compound; symmetry; method; calculated bandgap energy [eV]
orthorhombic NaAgH₂O₂; Pma2; LAK; 1.93
trigonal TiTaN₂; P3m1; DFT-r2SCAN; 0.00